Calculated properties

transition-state theory on HSE06-D3(BJ)//r2SCAN+rVV10 run on clean Si0.75Ge0.25(001)-(2×1) strained to Si (−1.0%), reaction Si2H6(g) → Si2H5* + H* (dissociative adsorption) at the two atoms of one dimer (bare Si and bare Si), surface supercell of 2.36 nm² (remark: r2SCAN+rVV10 missed its lab check on barriers; one random arrangement of the alloy) finished: log10 of the reaction rate per free site in s⁻¹ from the gas at 1 Torr and 600 °C = 4.1, log10 of the reaction rate per free site in s⁻¹ from the gas at 1 Torr and 800 °C = 3.6, log10 of the reaction rate per free site in s⁻¹ from the gas at 1 Torr and 1000 °C = 3.3, log10 of the surface reaction rate constant in s⁻¹, starting from the adsorbed state, at 400 °C = 10.0, log10 of the surface reaction rate constant in s⁻¹, starting from the adsorbed state, at 600 °C = 10.4, log10 of the surface reaction rate constant in s⁻¹, starting from the adsorbed state, at 800 °C = 10.6
PBEsol on r2SCAN geometries run on HfN (Fm-3m), Ni diffusing by the vacancy mechanism, substitutional on the Hf site, paired with V_Hf (remark: not checked against measurements; activation energies built on it missed their lab check) finished: barrier to long-range 3D migration = 2.92 eV, E_saddle,max (solute hops) − E_min (solute–vacancy pair) = 2.92 eV
DFT-LDA run on perovskite SrTiO3/SrHfO3 (111) superlattice, single P21/c domain at 0 K, 1 then 1 cation planes repeated, cell clamped at its stress-free dimensions, pseudocubic axes c ≥ b ≥ a (remark: the same calculation in r2SCAN+rVV10 missed its lab check; omits the quantum motion that keeps real SrTiO3 non-polar) finished: dielectric constant κ normal to the layers, averaged over the field range ±1 MV/cm = 47.6, field-induced out-of-plane polarization at 1 MV/cm = 4.13 μC/cm², W_st (1 MV/cm, E ⊥ layers) = 2.06 J/cm³
RPBE//rev-vdW-DF2 run on reaction Ta((CH3)3CN)* → TaN* + CH3C(CH3)CH3* on N-terminated ε-TaN(10-11) (remark: this method puts whole depositions too far uphill) finished: reaction energy for separately adsorbed reactants and products = -0.64 eV
ωB97M-V//ωB97X-D3(BJ) run on gaseous SeH(NCO), name: hydrido(isocyanato)selenium finished: Se 4p weight in the hole orbital created by vertical ionization = 71 %, N 2p weight in the hole orbital created by vertical ionization = 15 %, O 2p weight in the hole orbital created by vertical ionization = 9 %, r_rms of the orbital vacated on vertical ionisation = 1.8 Å
ωB97M-V/C-PCM//B3LYP-D4 run on attack by H2O2, with retention of its O–O bond, that ruptures the Al–O bond of an AlF2(H2O)-OAl(OH)2(H2O) cluster representing Al2O3 in aqueous medium, with 3 extra explicit water molecules and 1 M etchant, route where the new group first attaches to the metal (remark: this method missed its lab check; the metal has fewer neighbors than in many solids, so may react far more easily than its film; the metal may hold too few waters; ωB97M-V's barriers on metals are below measured ones; forms with a further bridge, which can be much lower, were left out) finished: effective activation Gibbs energy at 25 °C (maximum rise above the lowest preceding minimum, reactants included) = 55.7 kJ/mol, log10 of the reaction rate per bond in 1/s from the Eyring equation at 25 °C with 1 M etchant = 3.0
HSE06 on r2SCAN geometries run on excess Ge atom dissolved in fluorosilicate glass (SiOF) at 7% F, charge state q = +1, arithmetic mean over cells (remark: not checked against measurements; the glass is a bond-switching model) finished: barrier to diffuse 10 Å from its lowest-energy site = 0.73 eV
r2SCAN-D4/SMD//B3LYP-D4 run on aqueous cleavage of the Sn-O bond of Sn(CH3)(OH)2-OSn(OH)2CH3 (a cluster model of a tin-oxo resist) by H2O2 (keeping its O-O bond), with 3 extra explicit water molecules and 1 M etchant, route where the new group first attaches to the metal (remark: this method missed its lab check; includes the metal's uptake of water; the metal may hold too few waters; forms with a further bridge, which can be much lower, were left out) finished: ΔG of the product complex vs. separated reactants (25 °C) = -7.1 kJ/mol
RPBE//rev-vdW-DF2 run on CH3CH(CH3)NCH2/NiAl(110) with mixed Al/Ni termination (remark: the same calculation in rev-vdW-DF2 missed its lab check) finished: energy of adsorption (negative = exothermic) = 0.00 eV, formation energy referenced to gas-phase CH4, NH3 and H2 = 4.74 eV
ωB97M-V//ωB97X-D3(BJ) run on gaseous Co(CO), name: carbonylcobalt (remark: spin-contaminated) finished: Co 4s weight in the hole orbital created by vertical ionization = 55 %, Co 3d weight in the hole orbital created by vertical ionization = 44 %, r_rms of the orbital vacated on vertical ionisation = 1.5 Å
ωB97M-V//ωB97X-D3(BJ) run on gaseous Ga(SMe), name: (methanethiolato)gallium (remark: not checked against measurements) finished: adiabatic electron affinity (EA_a) = 0.25 eV
ωB97M-V//r2SCAN+rVV10 run on Si(100)-(2×1), with one H on each dimer atom, etch step (*Si)2(*SiH)SiF + HF(g) → (*Si)(*SiH)SiF2 + *SiH (HF breaking the Si-Si back bond), 1.18 nm² cell (remark: r2SCAN+rVV10 missed its lab check on barriers) finished: energy barrier from the adsorbed state = 1.79 eV, energy of the transition state relative to the isolated reactants = 1.41 eV, reverse activation energy = 2.30 eV
r2SCAN meta-GGA run on cubic CaF2, interstitial Na (Na_{i}), at the global minimum of its migration energy profile (remark: not checked against measurements) finished: relaxation volume ΔV_rel of the +1 charge state, Fermi energy at the valence band edge = 8.8 Å^3, defect relaxation volume in charge state +1 at E_F = E_CBM = 19.5 Å^3
ωB97M-V without VV10//ωB97X-D3(BJ) run on gaseous BBr3(thf), name: tribromo(tetrahydrofuran)boron finished: molecular dipole moment = 7.31 D
transition-state theory on rev-vdW-DF2//r2SCAN+rVV10 run on hydroxylated m-HfO2(001) with 7.6 bridging OH groups per nm², reaction O-Hf(NEtMe)3* + H2O → O-Hf(NEtMe)2(OH)* + HNEtMe (co-reactant's ligand exchange; following O-H* + Hf(NEtMe)4 → O-Hf(NEtMe)3* + HNEtMe; the grafted Hf is bonded to two O and one OH of the surface), surface supercell of 1.06 nm² (remark: r2SCAN+rVV10 missed its lab check on barriers; a higher saddle may lie on the way; the barrier may be largely the molecule's release from another site) finished: log10 of the surface reaction rate constant in s⁻¹, starting from the adsorbed state, at 300 °C = 5.4, log10 of the surface reaction rate constant in s⁻¹, starting from the adsorbed state, at 400 °C = 6.5
rev-vdW-DF2 run on substitutional As at the Ru site 4.2 Å below the Ru/Si-terminated (110) surface of CsCl-type RuSi finished: height h of As above the top atoms of the bare surface = -4.03 Å, distance of As from the ideal lattice position = 0.21 Å, shortest d(As–Si) = 2.63 Å, shortest d(As–Ru) = 2.72 Å, atoms-in-molecules (AIM) charge of arsenic = -0.23 e, Δr_max (host atoms) = 0.24 Å
HSE06 hybrid DFT run on zinc-blende ZnSe (F-43m), interstitial Ta, with the pure elements as reservoirs (remark: a lower state may be missing; a hybrid suits this metal reservoir poorly; not checked against measurements) finished: E_form (E_F at midgap) = 3.50 eV, favoured charge state with the Fermi energy at the middle of the band gap = 2 e, formation energy (charge +3, Fermi level at VBM) = 0.68 eV, formation energy (charge +2, Fermi level at VBM) = 1.08 eV, formation energy (charge +1, Fermi level at VBM) = 3.12 eV
DFT-LDA run on Si-doped rutile TiO2 (1 Si replacing Ti in 8 formula units), coherent (110) epilayer on SnO2, space group P1, axes referred to the ideal rutile cell, a ≤ b (remark: not checked against measurements; for one orientation of the dopants; the cell is polar, so this may be a frozen ferroelectric's response; undoped rutile TiO2 comes out much too soft; includes local shifts around the defects) finished: ionic contribution to the polarization based on formal charges = 13.6 μC/cm²
r2SCAN meta-GGA run on amorphous In-Ga-Zn-O (In:Ga:Zn = 3:1:1), O atom (bonded to 3 In and 1 Zn; 3.02 Å from the defect) at an O vacancy (charge 0; the missing O was bonded to 2 In and 1 Ga; nearest metals Ga at 1.6 Å, In at 1.9 Å, In at 2.6 Å, In at 3.5 Å and In at 3.7 Å) (remark: such values missed their lab check; a learned potential made the glass; it may ionize in a larger cell) finished: ¹⁷O C_Q = 2.58 MHz, η_Q = 0.51
CCSD(T)//ωB97X-D3(BJ) run on dissociative ionization of gas-phase CF2I by electron impact to give CF2⁺ + I + 2e⁻ (remark: not checked against measurements) finished: 0 K thermochemical limit for the reaction = 12.08 eV
r2SCAN+rVV10 on r2SCAN geometries run on rearranged form of amorphous SiO2 with F, one impact of a neutral 5 eV F atom, incident along the normal, aimed at a point 0.1 Å from the highest Si atom, on a line that passes 0.89 Å from F 0.8 Å above the top and 0.10 Å from Si 0.4 Å below the top, slab at 0 K, at the moment of the greatest force on the projectile (remark: not checked against measurements; one trajectory, not a mean; a learned potential made the glass) finished: potential energy U, with U = 0 for the slab at rest and the projectile infinitely far away = 1.64 eV
optB88-vdW on rev-vdW-DF2 geometries run on pristine (110) facet of Mo, ordered monolayer of the amine C4H11N (R-NH2 → RNH2*, R = butyl), 4.09 molecules per square nanometre, with 2 in the computational cell (remark: not checked against measurements) finished: average reaction energy per adsorbate (uncoated surface and gas as reference, negative = favourable) = -1.42 eV
r2SCAN+rVV10+SOC run on In_W point defect in suspended monolayer 2H-WS2 (remark: such values missed their lab check) finished: (2-/-) double acceptor level above the valence band = 1.94 eV, (2-/-) double acceptor level below the conduction band = -0.23 eV, ε(-1/-2) vs. vacuum = -3.78 eV
ωB97X-D3(BJ) run on gaseous TiCp(NMe2)3, name: (cyclopentadienyl)tris(dimethylamido)titanium finished: zero-point energy = 9.067 eV
PBE0-D3(BJ)//ωB97X-D3(BJ) run on gaseous SbCl2(NCO), name: dichloro(isocyanato)antimony (remark: not checked against measurements) finished: VIE = 10.69 eV, ionization energy (adiabatic) = 10.09 eV, vertical electron affinity EA_v = 0.55 eV, adiabatic electron affinity (EA_a) = 1.97 eV, negative-ion vertical detachment energy = 3.58 eV
RPBE + transition-state theory with r2SCAN vibrations run on CuAl (C2/m), interstitial Cu, cell with β = 125° (remark: the same calculation in r2SCAN missed its lab check on diffusion in compounds; the path runs obliquely to this direction) finished: log10 D_d ∥ a (defect diffusivity in cm²/s, T = 300 °C) = -13.6
r2SCAN+rVV10 run on unsupported 8-cation-layer (011) slab cleaved from ferroelectric o-Hf0.5Zr0.5O2 (Pca21), polar axis c, Hf and Zr in alternate planes, in-plane lattice relaxed, with areas as cut, with 1 × (OH⁻ added on the positive face and H⁺ added on the negative face) per 37 Å² cell (remark: not checked against measurements) finished: layer-averaged bond length for cation layer 1 (layer 1 at the positive polar face) = 2.077 Å, layer-averaged bond length for cation layer 2 (layer 1 at the positive polar face) = 2.131 Å, layer-averaged bond length for cation layer 3 (layer 1 at the positive polar face) = 2.141 Å, layer-averaged bond length for cation layer 4 (layer 1 at the positive polar face) = 2.135 Å, layer-averaged bond length for cation layer 5 (layer 1 at the positive polar face) = 2.133 Å, layer-averaged bond length for cation layer 6 (layer 1 at the positive polar face) = 2.134 Å
LDA on PBEsol geometries run on Co (P63/mmc), randomly distributed H interstitials, 3.1 for every 100 sites of the host lattice, starting from ferromagnetic order finished: mean absolute local magnetic moment = 1.45 μB, maximum absolute atomic magnetic moment = 1.56 μB
r2SCAN-D4/SMD//B3LYP-D4 run on aqueous cleavage of the Sn-O bond of Sn(OH)3-OZn(OH)(H2O)2 (a cluster model of an oxide of In, Ga, Zn or Sn, such as IGZO or ITO) by HF with H3O⁺, explicit solvation by 3 extra waters, 1 molar etchant in preassociated form, bond from metal to entering group formed first (remark: this method missed its lab check; includes the metal's uptake of water; the metal may hold too few waters; forms with a further bridge, which can be much lower, were left out) finished: free energy of the pre-reaction complex with respect to the isolated reactants at 25 °C = -132.9 kJ/mol, G_rel of the 1st TS (forming Sn–F bond, 25 °C, zero at separated reactants) = -118.2 kJ/mol, ΔG for forming the first intermediate, with the bond unbroken and a new non-water ligand on the metal, from the separate reactants at 25 °C = -178.3 kJ/mol, G(TS2, 2 H transfers) − G(separated reactants) at 25 °C = -150.6 kJ/mol, free energy of intermediate 2, with the bond unbroken and a new non-aqua ligand on the metal centre, relative to the isolated reactants at 25 °C = -146.4 kJ/mol, ΔG of the product complex vs. separated reactants (25 °C) = -154.4 kJ/mol
detailed balance with unit sticking on RPBE//rev-vdW-DF2 run on PF3/Ru(0001) adsorption system (remark: the same calculation in rev-vdW-DF2 missed its lab check on binding energies) finished: log10(k_d/s⁻¹) for desorption at 200 °C = 4.6, log10(k_d/s⁻¹) for desorption at 300 °C = 6.6, log10(k_d/s⁻¹) for desorption at 400 °C = 8.0
ωB97M-V//ωB97X-D3(BJ) run on the gas-phase dissociative electron attachment e⁻ + GeH2Me → GeHMe + H⁻ (remark: not checked against measurements) finished: 0 K thermochemical limit for the reaction = 1.54 eV
r2SCAN+rVV10 run on Ti adatom on a freestanding SnO monolayer (remark: a further charge may be stable) finished: preferred charge state when the Fermi level lies at the middle of the band gap = 1 e